When the AlH3Cl* → AlH3* + Cl* step on the (001) face of Al/Cu-terminated η2-CuAl, indexed with b < c < a is calculated with RPBE//rev-vdW-DF2 (remark: this method puts whole depositions too far uphill), the reaction energy (each species adsorbed separately) is 0.20 eV. When the reaction Ti(CH3CH(CH3)O)* → Ti* + CH3CH(CH3)O* on Si/Ti-terminated C54-TiSi2(131) (axes a < b < c) is calculated with optB88-vdW//rev-vdW-DF2 (remark: this method puts whole depositions too far uphill), the reaction energy (each species adsorbed separately) is 0.58 eV. We ran ωB97M-V//r2SCAN+rVV10 on the reaction In(CH3)3(g) + H* → In(CH3)2* + CH4(g) (exchange with a surface group; the molecule's C atom bonds to the surface group's H atom, and the rest of the molecule stays on the surface) at a surface P atom on H-covered 2×2 InP(001) surface (one H adsorbed on each dimer, 1.39 nm² slab cell) (remark: not checked against measurements) and found that its reaction energy (from the separated reactants to the separated products, at the best site found) is -1.59 eV, its reaction energy (from the separated reactants to the adsorbed products, before desorption) is -1.83 eV and its desorption energy of the gaseous product is 0.27 eV. When CH3OH(ads) → CH3O(ads) + H(ads) on Ru(10-15) at a C2H5 precoverage of 5.9 nm⁻² (simulation cell of 1.35 nm² in the surface plane) is calculated with RPBE//rev-vdW-DF2 (remark: not checked against measurements; the layer rearranges into a higher form than its reference, and a lower one may exist; the layer rearranges into a lower form than its reference; the layer has a lower arrangement that the search missed; the search may have missed a lower arrangement of the layer), the reaction energy (each species adsorbed separately) is -0.11 eV.